Simulation summary

## Hf6RuGa2 (#189), neutral Hf_Ga, calculated in a cell of 27 atoms
mBEEF results
density of electronic states g(E) within roughly 0.4 eV on either side of the Fermi level: 0.936 states/eV per atom